DFT results

| Compound | Method | CBM shift per unit temperature at 300 K excluding lattice expansion [meV/K] | Fixed-lattice zero-point renormalisation of the conduction band edge [meV] | CB edge energy shift ΔEc at 300 K excluding lattice expansion [meV] |
|---|---|---|---|---|
| LN-type ZnSnO3 | r2SCAN meta-GGA | -0.20 | -118 | -151 |